Simulation summary

At the SevenNet-0 (machine-learned potential) level, a neutral Y vacancy defect in Y2GeSiO7 (Cm, no. 8) (relative to the pure elements, supercell of 33 atoms) shows a defect formation energy of 14.05 eV.

At the r2SCAN level, ordered CoGe0.4Si0.6 (C2/m, no. 12) shows a theoretical energy band gap of 0.00 eV.